First-principles data

Within HISS, monoclinic ordered ZrIrSi$_{0.75}$Ge$_{0.25}$ (space group Pm) (-4.5% uniaxial deformation along [100]) (remark: doubtful: the cells may be in different spin or electronic states, so their differences needn't come from the stated change) is found to have a N(E) within ~0.4 eV of E$_{F}$ of 0.407 states/eV per atom, an E(ε) − E(0) of 34.47 meV per atom and a longitudinal stress in uniaxial tension (+) or compression (−) of -14.41 GPa. Within PET-MAD-S 1.6 (machine-learned potential), orthorhombic Ti$_{3}$Sn (biaxial ε$_{∥}$ = -3%, (001) plane) is found to have an average volume per atom of 17.2 Å³/atom. BiIn2SbTe6 (space group Cm) was studied in vdW-DF3-opt1, where its N(E) within ~0.2 eV of E$_{F}$ equals 0.139 states/eV per atom. Within SevenNet-l3i5 (machine-learned potential), hexagonal RbKNaSb (space group P$\bar{6}$m2) is found to have an average volume per atom of 40.2 Å³/atom. Within r²SCAN, hexagonal Zr$_{2}$SiC (space group P6$_{3}$/mmc) is found to have a mass density of 5.695 g/cm^3, a mean nearest-neighbour distance of 2.446 Å, a lattice parameter along the a axis of 3.325 Å, a c lattice constant of 13.56 Å and an average distance from the Zr site to its 3 nearest neighbors of 2.313 Å. Within MACE-MPA-0 (machine-learned potential), orthorhombic Sn$_{5}$C$_{4}$O (space group Immm) (biaxial ε$_{∥}$ = +1.5%, (001) plane) is found to have an E(ε) − E(0) of 5.718 meV per atom and a mean in-plane normal stress in the tension-positive convention of 4.341 GPa. orthorhombic Sc$_{7}$Ge$_{2}$Te$_{2}$ (space group Imm2) (+1.5% uniaxial deformation along [001]) was studied in LDA, where its N(E) within ~0.4 eV of E$_{F}$ equals 1.053 states/eV per atom. Within r2SCAN+D3(BJ), monoclinic aluminum niobate (space group C2/m) (+1.5% uniaxial deformation along [010]) (remark: doubtful) is found to have an effective mass of electrons of 1.32 m_e. In6GaAlN8 (space group P3m1) (+2.4% biaxial strain in the (0001) plane) was studied in HSE06@PBE, where its theoretical lowest direct band-gap energy E$_{dir}$ equals 1.115 eV. Within LDA, TiAg8 (space group I4/mmm) is found to have a N(E) within ~0.2 eV of E$_{F}$ of 0.713 states/eV per atom, a spin polarization near the Fermi level of 10.39 % and a largest local spin magnetic moment μ$_{spin}$ of 0.608 Bohr magnetons. trigonal Fe$_{5}$Ge (space group P$\bar{3}$m1) (biaxial ε$_{∥}$ = +1%, (11$\bar{2}$0) plane) was studied in PBEsol+DMFT, where its theoretical bandgap equals 0.00 eV. Within HSE, orthorhombic Cu$_{2}$In$_{3}$Bi (space group Fmm2) is found to have a theoretical bandgap of 0.00 eV. Within HSE, trigonal ordered Na$_{1.5}$Rb$_{0.5}$KBi (space group P3m1) is found to have a theoretical bandgap of 0.22 eV. triclinic C$_{16}$H$_{11}$N$_{3}$ (space group P$\bar{1}$) (under 2 GPa) was studied in HSE06+D3, where its theoretical bandgap equals 2.37 eV. rhombohedral Nb$_{3}$Ru$_{2}$Mo$_{2}$ (space group R$\bar{3}$m) was studied in r²SCAN, where its average volume per atom equals 15.9 Å³/atom. Within r2SCAN+SOC, BaSrCd2 (space group R3m) (on the lattice of BaSrZn2) is found to have a N(E) within ~0.2 eV of E$_{F}$ of 1.028 states/eV per atom and a mean Fermi velocity ⟨v$_{F}$⟩ of 2.881 10⁵ m/s. Within TASK, orthorhombic ordered Rb$_{0.5}$K$_{0.5}$CO (space group Cmcm) is found to have a theoretical lowest direct band-gap energy E$_{dir}$ of 4.984 eV. Within r2SCAN+rVV10, trigonal Zr$_{2}$Hf$_{2}$PtSe$_{10}$ (space group P3m1) (+0.75% uniaxial deformation along [11$\bar{2}$0]) is found to have an E(ε) − E(0) of 0.488 meV per atom and a longitudinal stress in uniaxial tension (+) or compression (−) of 0.886 GPa. Within WC, trigonal ordered Sc$_{0.5}$In$_{0.5}$N (space group P3m1) is found to have an effective mass of electrons of 0.20 m_e. Within r2SCAN+D3(BJ)-ATM, rhombohedral ordered AuAl$_{0.5}$Ga$_{0.5}$O$_{2}$ (space group R$\bar{3}$m) is found to have a directionally averaged hole effective mass (harmonic mean) of 0.400 m_e. Within TASK, Mg5HgS4Te2 (space group P3m1) is found to have a directionally averaged hole effective mass (harmonic mean) of 0.572 m_e. Within r²SCAN, tetragonal Pb$_{2}$Cd$_{2}$SnS$_{5}$ (space group I4mm) (remark: doubtful) is found to have an effective mass of electrons of 0.30 m_e. zinc-blende CdSe (space group F-43m) was studied in LDA (remark: without LO-TO splitting), where its maximum zone-center phonon frequency (no LO-TO splitting) equals 177 cm⁻¹. In the lab, CdSe (F-43m) shows a zone-centre TO phonon of 169 cm⁻¹ (zincblende, 300 K). Within GGA-PBEsol, Co4RuNi (space group P-6m2) is found to have a B$_{0}$ of 251 GPa.